Simulation summary

Crystal	System	Method	Remark	Electric quadrupole interaction constant C_Q(⁶⁷Zn) [MHz]	Quadrupolar asymmetry
amorphous InGaZnO4 (cooled at 3 K/ps)	Zn atom (neighbours O at 1.87, 1.89 and 1.97 Å; nearest metal Ga at 2.95 Å; 2.3 Å from the defect) at an O vacancy (charge +2; the missing O was bonded to 1 In, 1 Ga and 1 Zn; nearest metals Zn at 2.3 Å, Zn at 2.8 Å, Ga at 3.0 Å, Ga at 3.0 Å and In at 3.2 Å)	LAK on r2SCAN geometries	such values missed their lab check; a learned potential made the glass	55.7	0.33